Computed values

PW6B95-D3(BJ)//ωB97X-D3(BJ) (ωB97X-V for some structures) predicts that the product complex for the gas-phase protonolysis reaction RuHF4 + H2 → RuH2F3 + HF (quartet) (remark: not checked against measurements) has an enthalpy at 298 K relative to the separated reactants of 87.5 kJ/mol.
PW6B95-D3(BJ)//ωB97X-D3(BJ) gives an intermediate of the gas-phase ligand exchange ScCp2Cl + Al(CH3)3 → Sc(CH3)CpCl + Al(CH3)2Cp (singlet, with both the old and the new bonds) (remark: not checked against measurements) an enthalpy at 298 K relative to the separated reactants of -44.0 kJ/mol.